zirconium orthosilicate (ZrSiO4) [I41/amd, #141], silicon-site cobalt by HSE (remark: this charge state isn't settled) -> minimum Co–O interatomic distance in charge state +3 1.74 angstrom, cobalt displacement from the lattice site in the +3 charge state 1.70 angstrom, minimum Co–O interatomic distance in charge state 0 1.74 angstrom, cobalt displacement from the lattice site in the 0 charge state 0.00 angstrom, minimum Co–O interatomic distance in charge state -1 1.80 angstrom, cobalt displacement from the lattice site in the -1 charge state 0.00 angstrom